- KCr5Se8 (C2/m), neutral Se vacancy (site 4 of 4), 28-atom cell, from the pure elements: DFT-r2SCAN formation energy 2.51 eV